Q: What does B2GP-PLYP-D3(BJ)//ωB97X-D3(BJ) give for dissociative electron capture by gaseous NbCl4 to give NbCl3⁻ and atomic chlorine (remark: not checked against measurements)?
A: The thermodynamic threshold (T = 0 K) is 2.13 eV.